Computed values

| compound | symmetry | theory | result |
|---|---|---|---|
| Ca2BiPdO6 | P21/c | DFT (r2SCAN) | EFG tensor eigenvalue Vzz for Ca -2.74 ×10²¹ V/m²; ηQ(Ca) 0.48; Ca quadrupolar coupling magnitude 2.71 MHz; maximum calcium nuclear quadrupole resonance (NQR) frequency 0.566 MHz; EFG tensor eigenvalue Vzz for Bi -5.92 ×10²¹ V/m²; ηQ(Bi) 0.54 |
| Ti4PtC2 | Cmcm | DFT (r2SCAN) | EFG tensor eigenvalue Vzz for C 0.16 ×10²¹ V/m²; ηQ(C) 0.90 |
| Ba2MgAg3As4 | P-4m2 | DFT (r2SCAN) | EFG tensor eigenvalue Vzz for Ba 2.28 ×10²¹ V/m²; ηQ(Ba) 0.52; Ba quadrupolar coupling magnitude 13.0 MHz; maximum barium nuclear quadrupole resonance (NQR) frequency 6.81 MHz; EFG tensor eigenvalue Vzz for Mg 0.08 ×10²¹ V/m²; ηQ(Mg) 0.00 |
| La2MgAlTe5 | Cmc21 | r²SCAN+rVV10 | EFG tensor eigenvalue Vzz for Mg 0.28 ×10²¹ V/m²; ηQ(Mg) 0.27; Mg quadrupolar coupling magnitude 1.33 MHz; maximum magnesium nuclear quadrupole resonance (NQR) frequency 0.393 MHz; EFG tensor eigenvalue Vzz for Al -0.83 ×10²¹ V/m²; ηQ(Al) 0.55 |
| Ti2RhAu6 | C2/m | DFT (r2SCAN) | EFG tensor eigenvalue Vzz for Ti 0.35 ×10²¹ V/m²; ηQ(Ti) 0.91; Ti quadrupolar coupling magnitude 2.08 MHz; maximum titanium nuclear quadrupole resonance (NQR) frequency 0.405 MHz; EFG tensor eigenvalue Vzz for Rh -8.48 ×10²¹ V/m²; ηQ(Rh) 0.42 |
| YbPd2SiP | I4mm | DFT (r2SCAN) | EFG tensor eigenvalue Vzz for Si 0.48 ×10²¹ V/m²; ηQ(Si) 0.00; EFG tensor eigenvalue Vzz for P 2.39 ×10²¹ V/m²; ηQ(P) 0.00 |
| Rb2NbI5Br | I4mm | r²SCAN+rVV10 | EFG tensor eigenvalue Vzz for Rb -0.51 ×10²¹ V/m²; ηQ(Rb) 0.45; Rb quadrupolar coupling magnitude 1.66 MHz; maximum rubidium nuclear quadrupole resonance (NQR) frequency 0.858 MHz; EFG tensor eigenvalue Vzz for Nb 6.92 ×10²¹ V/m²; ηQ(Nb) 0.00 |
| Hf9Mo4S | P63/mmc | DFT (r2SCAN) | EFG tensor eigenvalue Vzz for S -2.81 ×10²¹ V/m²; ηQ(S) 0.00; S quadrupolar coupling magnitude 4.72 MHz; maximum sulfur nuclear quadrupole resonance (NQR) frequency 2.36 MHz |
| CaIrGa4 | Pmma | DFT (r2SCAN) | EFG tensor eigenvalue Vzz for Ca -2.38 ×10²¹ V/m²; ηQ(Ca) 0.96; Ca quadrupolar coupling magnitude 2.35 MHz; maximum calcium nuclear quadrupole resonance (NQR) frequency 0.453 MHz |
| Sr8Bi5Sb | I-4 | r²SCAN+rVV10 | EFG tensor eigenvalue Vzz for Sb 5.17 ×10²¹ V/m²; ηQ(Sb) 0.00; Sb quadrupolar coupling magnitude 67.9 MHz; maximum antimony nuclear quadrupole resonance (NQR) frequency 20.4 MHz |
| FeCoAl2 | I4/mmm | DFT (r2SCAN) | EFG tensor eigenvalue Vzz for Al -0.44 ×10²¹ V/m²; ηQ(Al) 0.00; Al quadrupolar coupling magnitude 1.55 MHz; maximum aluminum nuclear quadrupole resonance (NQR) frequency 0.465 MHz |
| Fe2OF3 | Cmcm | r²SCAN+U | EFG tensor eigenvalue Vzz for O -4.82 ×10²¹ V/m²; ηQ(O) 0.10; O quadrupolar coupling magnitude 2.98 MHz; maximum oxygen nuclear quadrupole resonance (NQR) frequency 0.893 MHz |